DFT results

VIr3 (Pm-3m), (311) surface, 5.7 Å film / HSE12s / calculated electronic band gap 0.00 eV
CoNi (P-3m1, #164), (10-11) slab, 6.2 Å thick layer / r2SCAN / calculated electronic band gap 0.00 eV